Within PET-OMAD-S (machine-learned potential), Cs2Pb2Cl3Br3 (P-4m2) is found to have an energy relative to the Pmmm ordering of 6.799 meV/atom.

Within r2SCAN0, Mg3CdF8 (Amm2) (remark: doubtful: it includes the strain energy of another functional's geometry) is found to have an energy relative to the Pmmm ordering of -16.31 meV/atom.

SnPb3SSe2Te (Fmm2) was studied in GGA-PBE (remark: doubtful: it includes the strain energy of another functional's geometry), where its energy relative to the Pmmm ordering equals 5.587 meV/atom.

Within GGA-PBEsol, MgAl3B8 (C2/m) is found to have an energy relative to the Pmmm ordering of 4.073 meV/atom.

Within r²SCAN, NaRb3H4 (Fmm2) is found to have an energy relative to the Pmmm ordering of -11.32 meV/atom.

CsGeI2Br (Fmmm) was studied in RPBE (remark: doubtful: it includes the strain energy of another functional's geometry), where its energy relative to the Pmmm ordering equals 7.691 meV/atom.

Fe2PtPd (P4/mmm) was studied in EAM (force field), where its energy relative to the Pmmm ordering equals 19.04 meV/atom.